Simulation summary

With binary-encounter-Bethe (BEB) theory on G0W0 levels//ωB97X-D3(BJ), we obtain for gaseous CuCp (name: (cyclopentadienyl)copper) (remark: not checked against measurements) a total ionization cross section at an incident electron energy of 8 eV of 0.0925 Å², a total ionization cross section at an incident electron energy of 10 eV of 0.626 Å², a total ionization cross section at an incident electron energy of 12 eV of 1.38 Å², a total ionization cross section at an incident electron energy of 15 eV of 3.03 Å², a total ionization cross section at an incident electron energy of 20 eV of 6.07 Å² and a total ionization cross section at an incident electron energy of 30 eV of 10.7 Å².
Calculations on gaseous RuCp(allyl)(CO) (name: (allyl)(carbonyl)(cyclopentadienyl)ruthenium) with binary-encounter-Bethe (BEB) theory on Hartree-Fock orbitals with an ωB97M-V threshold (remark: not checked against measurements) yield a total ionization cross section at an incident electron energy of 8 eV of 0.0952 Å², a total ionization cross section at an incident electron energy of 10 eV of 1.21 Å², a total ionization cross section at an incident electron energy of 12 eV of 2.76 Å², a total ionization cross section at an incident electron energy of 15 eV of 5.28 Å² and a total ionization cross section at an incident electron energy of 20 eV of 10.4 Å².
With binary-encounter-Bethe (BEB) theory on G0W0 levels//ωB97X-D3(BJ), we obtain for gaseous GeMe2(iPr) (name: isopropyldimethylgermanium) (remark: not checked against measurements) a total ionization cross section at an incident electron energy of 8 eV of 0.115 Å², a total ionization cross section at an incident electron energy of 10 eV of 0.524 Å², a total ionization cross section at an incident electron energy of 12 eV of 1.33 Å², a total ionization cross section at an incident electron energy of 15 eV of 3.39 Å², a total ionization cross section at an incident electron energy of 20 eV of 8.08 Å² and a total ionization cross section at an incident electron energy of 30 eV of 14.5 Å².
With binary-encounter-Bethe (BEB) theory on Hartree-Fock orbitals with an ωB97M-V threshold, we obtain for gaseous Ni(allyl) (name: (allyl)nickel) (remark: not checked against measurements; its ionization threshold is unsure) a total ionization cross section at an incident electron energy of 8 eV of 0.194 Å², a total ionization cross section at an incident electron energy of 10 eV of 0.722 Å², a total ionization cross section at an incident electron energy of 12 eV of 1.24 Å² and a total ionization cross section at an incident electron energy of 15 eV of 2.32 Å².